First-principles data

Formula & Symmetry & System & Theory & Remark & Result \\
\hline
ordered ZnTe$_{0.25}$Se$_{0.75}$ & R3m & - & r²SCAN & - & lattice thermal conductivity in its best direction at 300 K by the Boltzmann equation in r2SCAN 12.35 W/(m K) \\
AmBa$_2$O$_6$Zr & P4/mmm & - & HSE & - & calculated band gap 2.51 eV \\
SbSc$_5$Te$_4$ & I4/m & - & r²SCAN & - & width of the hyperbolic range of photon energy 0.00 eV; chroma C* 8; lightness L* 57; redness a* 2; yellowness b* -7; least plasma energy over polarisations 4.41 eV \\
1T-SnSe2 & P-3m1 & temperature: 900, bands: hse06, carriers: holes, doping: 19 & strained cells' stresses (r²SCAN+rVV10) & - & longitudinal modulus, as AMSET was given it 59 GPa \\
B$_4$TaY & P6/mmm & - & r²SCAN & - & bulk modulus 233 GPa \\
vacancy-ordered double perovskite Cl$_6$Cs$_2$Tc & - & - & time-dependent r²SCAN & - & main peak of electron energy loss by TDDFT 23.4 eV \\
AcAu$_3$ & P6$_3$/mmc & - & r²SCAN & - & formation energy -0.76 eV/atom \\
Cr$_2$S$_4$Tc & C2/m & - & HSE & - & calculated least direct gap 0.85 eV \\
O1-CoO$_2$ & - & - & r²SCAN+U+rVV10 & without scattering by spins & lattice thermal conductivity along a at 300 K by the Boltzmann equation in r2SCAN+U 235.96 W/(m K); lattice thermal conductivity along b at 300 K by the Boltzmann equation in r2SCAN+U 235.96 W/(m K); lattice thermal conductivity along c at 300 K by the Boltzmann equation in r2SCAN+U 5.88 W/(m K); mean lattice thermal conductivity with one isotope of each element at 300 K by the Boltzmann equation in r2SCAN+U 159.65 W/(m K); lattice thermal conductivity in its best direction at 300 K by the Boltzmann equation in r2SCAN+U 235.96 W/(m K) \\
MoTaTi & C2/m & - & r²SCAN+rVV10, from the optical spectrum & - & plasma energy of the free electrons 4.17 eV \\
Cu$_3$SSe$_2$TaTe & Cm & - & r²SCAN+rVV10 with independent particles and HSE06's gap, at long wavelengths & - & long-wave birefringence by independent particles 0.110; long-wave refractive index by independent particles 2.73 \\
D019 AlTi$_3$ & - & - & GGA-PBEsol & - & phonon-limited resistivity at 300 K along the best direction 29.59 μΩ cm; ratio of the highest to the lowest resistivity by direction 3.06; phonon-limited resistivity at 77 K by Ziman's formula 6.02 μΩ cm; rise of the phonon-limited resistivity with temperature at 300 K 0.383 % per K; Drude lifetime of the electrons at 300 K 20.9 fs; plasma energy in PBEsol 2.09 eV \\
AgInTe2 & I-42d & - & r²SCAN+rVV10 & - & shear modulus 14 GPa; Young's modulus 37 GPa \\
HgMgS$_4$Zn$_2$ & I-4 & - & r²SCANh & - & calculated band gap 2.60 eV \\
Rh$_3$Si$_2$Y & Imma & - & r²SCAN with the coupling to phonons & - & Sommerfeld coefficient γ in r2SCAN, with any correction for spin-orbit coupling 2.47 mJ/(mol K²) \\
KO$_2$Sm & R-3m & - & r²SCAN & - & bulk modulus 83 GPa \\
BaGa2O4 & P21/m & - & r²SCAN & - & lattice thermal conductivity along a at 300 K by the Boltzmann equation in r2SCAN 7.96 W/(m K); lattice thermal conductivity along b at 300 K by the Boltzmann equation in r2SCAN 5.94 W/(m K); lattice thermal conductivity along c at 300 K by the Boltzmann equation in r2SCAN 3.65 W/(m K); free path beyond which half of the heat is carried at 300 K by the Boltzmann equation in r2SCAN 25.8 nm; mean lattice thermal conductivity with one isotope of each element at 300 K by the Boltzmann equation in r2SCAN 5.84 W/(m K); share of the heat-carrying phonons' scattering that is by four-phonon collisions at 300 K by the Boltzmann equation in r2SCAN 6.0 % \\
(110)-oriented Al$_3$O$_6$Y surface & C2/c & - & r²SCAN & - & ionization potential 7.41 eV \\
B$_2$O$_6$SrZr & R-3 & - & HSE & - & calculated least direct gap 6.52 eV \\
CdP$_2$ & P6$_3$/mmc & - & Boltzmann transport with scattering in proportion to the density of states (r²SCAN's bands fitted to HSE06's, with spin-orbit coupling) & - & Seebeck coefficient without doping at 600 K, with scattering in proportion to the density of states -25 μV/K; Seebeck coefficient with 10²¹ electrons per cm³ at 600 K, with scattering in proportion to the density of states -19 μV/K; Seebeck coefficient with 10²¹ holes per cm³ at 600 K, with scattering in proportion to the density of states 15 μV/K \\
LaAu & Cmcm & - & r²SCAN & - & shear modulus 18 GPa; Young's modulus 49 GPa \\
C$_5$NbZr$_4$ & I4/mmm & - & r²SCAN & - & phonon-limited resistivity at 300 K along the best direction in r2SCAN, with any correction for spin-orbit coupling 22.16 μΩ cm \\
Ga$_3$GeLa$_4$ & Pmm2 & - & r²SCAN, from the Fermi surface & - & mean plasma frequency 2.25 eV \\
Ba3Sn2O7 & I4/mmm & - & r²SCANh, of the electrons alone, at long wavelengths & - & birefringence 0.013; refractive index 1.981 \\